crystal; symmetry; functional; remark; mixing energy relative to Nb₄N₃ and Nb₄C₃ in the I4/mmm structure [meV atom⁻¹]
orthorhombic Nb₈CN₅; C222, No. 21; DFT (PBEsol); doubtful: it includes the strain energy of another functional's geometry; 1.976